Within rev-vdW-DF2 on r²SCAN+rVV10 geometries, one HF molecule in hydrogenated amorphous silicon, with 10% H (modelled as H12Si108) (at one cell's lowest site, centred 2.31 Å from the nearest atom of the undisturbed glass, closest contact H to H 1.51 Å) (remark: not checked against measurements; a learned potential made the glass; for the intact gas, which may also react with the glass) is found to have a solution energy (relative to the free gas, negative if bound) of -0.32 eV. Within r²SCAN on HSE06 geometries, B on Si's site next to B on Si's site in β-Si3N4 [P63/m] (charge -1, spin 1/2, about Cs symmetry, nucleus: N with 2 B at 1.71 to 1.73 Å and 1 Si at 1.81 Å, with the most spin) (remark: in a test radical the isotropic part was over 25% off the all-electron value) is found to have a ¹⁴N Fermi contact hyperfine constant of 60.4 MHz and a nitrogen-14 anisotropic hyperfine parameter (A∥ − a)/2 of 39.1 MHz. Ni2VAl [Fm-3m, no. 225] was studied in DFT-PBEsol (remark: not checked against measurements; the lattice has imaginary phonons at 295 K in one or more functionals), where its total Fermi surface area, summed over both spins equals 30.0 Å⁻², its ⟨v_F⟩ equals 2.64 ×10⁵ m/s and its density of states at the Fermi level equals 0.881 states/(eV atom). Within rev-vdW-DF2, the reaction Al(CH3)2Cl2* → Al(CH3)Cl2* + CH3* on Al/Rh-terminated RhAl(110) (remark: this method missed its lab check) is found to have a transition-state energy relative to the adsorbed reactant of 0.13 eV. O interstitial at the asymmetric 77° (9 -5 -4 -3)/(-3 8 -5 -7) grain boundary in hcp Ru (site ranked 2 of 116 by stability with a machine-learned interatomic potential (1 = most stable), 1.09 solute atoms/nm²) was studied in RPBE (remark: not checked against measurements), where its energy change on moving the solute from its most stable site in bulk Ru to this site (negative if bound) equals -2.21 eV. Within ωB97M-V//ωB97X-D3(BJ), the gas-phase dissociative ionization e⁻ + Me2C=CH2 → CH3C(CH)CH3 + H⁺ + 2 e⁻ (parent molecule: isobutene) is found to have a thermochemical threshold E_th(0 K) of 18.24 eV. Within optB88-vdW on rev-vdW-DF2 geometries, an ordered monolayer of the thiol C12H10S (R-SH → RS* + ½ H2, R = biphenyl-4-yl) on clean Cu(100) (remark: not checked against measurements; without the metal adatoms that real thiolates bind; a small difference, which magnifies errors) is found to have a ΔE_rxn per additional molecule for a coverage change from 3.94 to 4.51 nm⁻² (exothermic if negative) of -2.5 eV and a ΔE_rxn per additional molecule for a coverage change from 4.51 to 5.26 nm⁻² (exothermic if negative) of -1.1 eV. An In atom (bonded to 6 O at 2.15 to 2.53 Å) in InGaZnO4 in a low-density amorphous state at 5.24 g/cm³ (pristine structure from quench run 8) was studied in HSE06 on r²SCAN geometries (remark: such values missed their lab check, which had only other elements; a learned potential made the glass), where its ¹¹⁵In quadrupolar coupling constant C_Q equals 233 MHz. An Al–vacancy defect pair (Al_Zr–V_O) in ordered Hf0.5Zr0.5O2 [Pc, no. 7] (polar orthorhombic phase, Hf and Zr in alternate (001) planes, charge +2, spin 1/2, on the O site with 2 Hf and 2 Zr at a mean 2.19 Å, about C1 symmetry, nucleus: O with 1 Al at 1.98 Å, 1 Zr at 2.04 Å and 1 Hf at 2.14 Å, 2.41 Å from the atom with the most spin) was studied in r²SCAN on HSE06 geometries, where its e²qQ/h for ¹⁷O equals -2.11 MHz and its site spin magnetisation (Voronoi-cell integration) equals 0.176 electrons. P on Si's site next to a vacancy of O in alpha-quartz SiO2 [P3221] (charge +1, atom: P with 3 O at 1.55 to 1.56 Å and 1 Si at 2.42 Å, part of the defect) was studied in DFT (r2SCAN), where its ground-state partial charge on phosphorus from Bader analysis equals 2.43 e. Within DD-RSH-CAM, a Cu-on-Ba substitution (Cu_Ba) in rhombohedral BaTiO3 [R3m, no. 160] (remark: less sure for a partly filled d or f shell; this method missed its lab check) is found to have a (1+/0) donor level above the valence band of 1.10 eV, a (1+/0) donor level below the conduction band of 4.20 eV, a (0/1−) acceptor level above the valence band of 3.86 eV and a (0/1−) acceptor level below the conduction band of 1.44 eV. hcp-Hf symmetric tilt GB, GB plane (10-14), tilt axis [1-210] was studied in DFT (r2SCAN) (remark: may depend on the cell's size), where its radius of the largest interstitial hole, to the nearest nucleus equals 2.47 Å. a t-ZrO2 (001) slab in vacuum (P42/nmc, 6 cation layers) (2 O replaced with 2 NH per face per 26 Å² surface unit cell, indices based on a 3.6 × 3.6 × 5.2 Å unit cell) was studied in r²SCAN on r²SCAN+rVV10 geometries (remark: not checked against measurements; sensitive to the arrangement of H), where its magnitude of the vacuum-level offset between the two faces equals 0.00 eV. Within LC-ωPBE-D3(BJ)/SMD//B3LYP-D4, the aqueous oxidation of the Si-H bond of Si(SiH3)(PH2)(OH)-H (a cluster model of silicon with phosphorus) by H2O2 (3 extra explicit H2O, [etchant] = 1 M, multistep oxidation, not the lowest path found) (remark: this method missed its lab check) is found to have a Gibbs free energy barrier at 25 °C (largest rise from the reactants or any preceding minimum) of 149.6 kJ mol⁻¹. Within PBE0-D3(BJ)//ωB97X-D3(BJ), dissociative electron attachment to gas-phase Ti(SiCl3)Cl3 yielding Ti(SiCl3)Cl2⁻ + Cl (remark: not checked against measurements) is found to have a thermochemical threshold E_th(0 K) of 1.36 eV. Within ωB97X-D3(BJ), the product complex of the gas-phase oxygen transfer Rh(acac) + N2O → RhO(acac) + N2 (triplet; acac: acetylacetonate) is found to have a d(N–O) for the bond broken by the reaction of 2.68 Å, a MBO(N–O) for the bond broken during the reaction of 0.00, a Rh–O distance (bond formed in the reaction) of 1.73 Å and a Rh-O MBO (bond formed on reaction) of 1.66. One NO molecule in B/P co-doped amorphous silica (3 B and 2 P per 14 Si, Si28B6P4O75 supercell) was studied in PBE0-D3(BJ) on r²SCAN+rVV10 geometries (remark: not checked against measurements; the glass is a bond-switching model; the search can miss sites where the gas takes an electron or reacts), where its median over 5 cells of the minimum solution energy (relative to the free gas, negative if bound) equals -0.26 eV. An ordered monolayer of the thiol C4H10S (R-SH → RS* + ½ H2, R = butyl) on adsorbate-free TiN(100) (1-molecule cell, 3.74 molecules/nm²) was studied in BEEF-vdW on rev-vdW-DF2 geometries (remark: this kind of calculation missed its lab check; such changes were mostly too negative), where its work function shift relative to the uncoated surface equals 0.98 eV. The 30° Shockley partial dislocation in ZnSe [F-43m, no. 216] (Burgers vector 1/6⟨112⟩, line along ⟨110⟩, glide plane (111), core structure: glide set, unreconstructed, dipole array with cores 19 Å apart) was studied in dielectric-dependent r²SCAN hybrid on r²SCAN geometries (remark: the same calculation in r2SCAN missed its lab check), where its E_core − E_core(lowest structure in r2SCAN), Se/Zn core average equals 0.001 eV/Å. layered hexagonal phase of GaN containing magnesium at 12.5% and silicon at 12.5% of the cation sites, constrained to stay flat (0 GPa, Ga36Mg6Si6N48 quasirandom supercell, single configuration) was studied in DFT (r2SCAN) (remark: not checked against measurements), where its a lattice parameter equals 3.312 Å and its lattice parameter c equals 4.589 Å. the isolated neutral Ga–Hf diatomic system (lowest unrestricted SCF solution located) was studied in scalar-relativistic r²SCAN, where its net number of unpaired electrons at 1.4 Å equals 1, its net number of unpaired electrons at 1.5 Å equals 1, its net number of unpaired electrons at 1.6 Å equals 1, its net number of unpaired electrons at 1.8 Å equals 1 and its net number of unpaired electrons at 2.4 Å equals 3. GaN (wurtzite), B content 8.33% of cation sites (+2% biaxially strained (0001) film, disorder represented by a single Ga44B4N48 SQS, concerted polarization flip through the flat-layered hexagonal structure) was studied in DFT (LDA), where its c-axis spontaneous polarization, half the polarization change on switching equals 133.3 μC cm⁻². tetragonal (P42/nmc) Hf0.5Zr0.5O2 with Sc on 6.25% of the cation sites, compensating vacancies on 1.56% of the O sites and uncompensated vacancies on 3.12% of the O sites (stress-free, one quasi-random Hf15Zr15Sc2O61 cell) was studied in r²SCAN+rVV10 (remark: the tetragonal cell is distorted, and is tetragonal only on average), where its ρ equals 8.022 g/cc and its effective frequency of the polar lattice vibrations equals 219 cm⁻¹. gaseous PMe2(SMe) (name: (methanethiolato)dimethylphosphine) was studied in ωB97M-V//ωB97X-D3(BJ), where its sulfur 3p content of the orbital vacated by vertical electron removal equals 46 %, its phosphorus 3p content of the orbital vacated by vertical electron removal equals 31 %, its phosphorus 3s content of the orbital vacated by vertical electron removal equals 7 %, its hydrogen 1s content of the orbital vacated by vertical electron removal equals 7 %, its carbon 2p content of the orbital vacated by vertical electron removal equals 6 % and its r_rms of the orbital vacated on vertical ionisation equals 1.9 Å. an antiparallel bilayer of boron phosphide on WS2 in AbA Ba stacking (stacking sequence read from the bottom up, capital letters denote anions, lattice-matched by strain) was studied in HSE06 on r²SCAN+rVV10 geometries (remark: not checked against measurements), where its computed electronic band gap equals 1.35 eV. Within CCSD(T)//ωB97X-D3(BJ), the reaction WO(OH)2(g) + e⁻ → WO(OH)(g) + OH⁻(g) (remark: not checked against measurements) is found to have a thermochemical threshold E_th(0 K) of 3.53 eV. Al(Me-amd)(CH3)2 adsorbed on Al-terminated θ-CuAl2(001) (Me-amd: N,N'-dimethylacetamidinate) was studied in RPBE//rev-vdW-DF2 (remark: the same calculation in rev-vdW-DF2 missed its lab check; some starts fell apart, so it may be short-lived), where its surface binding energy of the adsorbate, E_b (negative if bound) equals 0.00 eV and its energy of formation from Al(s), CH4(g), NH3(g) and H2(g) equals 5.63 eV. Within DFT (LDA), silicon-alloyed rutile TiO2 containing 1 Si in place of Ti per 8 formula units (monoclinic Cm structure, (110) film constrained to the MoO2 lattice, directions refer to the ideal rutile cell, taking a ≤ b) (remark: not checked against measurements; for one orientation of the dopants) is found to have a unit cell parameter a of 4.674 Å, a b lattice parameter of 4.674 Å, a c of 2.758 Å, a cell volume per formula unit of 30.07 Å3 and a maximum lattice angle deviation from 90° of 3.4 degrees. Within DD-PBE0, interstitial O in amorphous In-Ga oxide (In:Ga = 1:1) (at a site where it rests at charge 0 as a peroxide ion, with O bonded to In at 2.24 Å, In at 2.39 Å, In at 2.63 Å, and O bonded to In at 2.13 Å, In at 2.17 Å, Ga at 2.34 Å, Fermi level at the conduction band minimum, against ½O2) (remark: a learned potential made the glass; not checked against measurements, and a related check on crystals missed; a single hole may be bound too weakly; one site in one model; a lower form of another sort isn't counted) is found to have a formation energy at charge -1 of 0.05 eV. wurtzite Zn0.67Mg0.33O:Y with 12.5% cation-site substitution and 6.25% of cation sites vacant for charge compensation (0 GPa, Zn23Mg16Y6O48 quasirandom supercell, single configuration) was studied in r²SCAN+rVV10, where its average Z*_Born(O) for directions perpendicular to c equals -2.02 e and its average Born effective charge of O along the c axis equals -2.09 e. Within ωB97M-V//ωB97X-D3(BJ), the gas-phase dissociative ionization e⁻ + SnFCl → SnCl⁺ + F + 2 e⁻ (remark: not checked against measurements) is found to have a thermochemical threshold E_th(0 K) of 12.23 eV. The reaction PH3 → PH2* + H* (opening one of the surface's Si-Ge bonds) on Si0.5Ge0.5(100)-(2×1) slab with one H adsorbed on each atom of the surface dimers (1.22 nm² periodic slab model) was studied in ωB97M-V//r²SCAN+rVV10 (remark: not checked against measurements; one random arrangement of the alloy), where its energy of the adsorbed products relative to the separated reactants equals -0.30 eV.